Within HSE06+D3(BJ), bismuthinite (Bi2S3) (Pnma) is found to have an E_f of -0.5 eV per atom. When Bi2S3 (Pnma) is measured, the formation enthalpy is -34.2 kcal/mol, or -0.297 eV/atom (bismuthinite).

Within rMS-RPBEl, TiTaMoAl (Pmmm) is found to have an E_f of -0.2 eV per atom.

BaPt3Ag2 (P6/mmm) was studied in rev-vdW-DF2 (remark: doubtful: it includes the strain energy of another functional's geometry), where its E_f equals -0.4 eV per atom.

Within PBEsol, Ga5N4P (Imm2) is found to have an E_f of -0.4 eV per atom.

Within PBEsol, CaGaAlS4 (P4/nbm) is found to have an E_f of -1.3 eV per atom.

Within r2SCAN, Cd4HgSeTe4 (I-4) is found to have an E_f of -0.5 eV per atom.

Within rSCAN, ZrTi2NbGe2 (P4mm) (remark: doubtful: it includes the strain energy of another functional's geometry) is found to have an E_f of -0.7 eV per atom.

Within BLYP+D3(BJ), ordered Sr0.5Ca1.5Si0.5Ge0.5O4 (C2) is found to have an E_f of -3.1 eV per atom.

Within MS-PBEl, ordered In0.2Ga0.8As0.4Sb0.6 (R3m) (remark: doubtful: it includes the strain energy of another functional's geometry) is found to have an E_f of -0.2 eV per atom.

LiSrZnF6 (P312) was studied in HSE06, where its E_f equals -2.7 eV per atom.

Within r2SCAN, Ca2VO4 (Fd-3m) is found to have an E_f of -2.9 eV per atom.

ordered Ca2Pd2Zn0.5Cd0.5 (C2/m) was studied in optB86b-vdW (remark: doubtful: it includes the strain energy of another functional's geometry), where its E_f equals -0.7 eV per atom.

Ca4CdAs (P4/mmm) was studied in PBEsol, where its E_f equals -0.5 eV per atom.

ordered Ge0.4375Sn0.5625 (P3m1) was studied in PBEsol, where its E_f equals 0.1 eV per atom.

Within SCAN+rVV10, CuGa3P2Te2 (P-4m2) (remark: doubtful: it includes the strain energy of another functional's geometry) is found to have an E_f of -0.3 eV per atom.

Within PBEsol, Zr3Pt2LiZn3 (P-62m) is found to have an E_f of -0.6 eV per atom.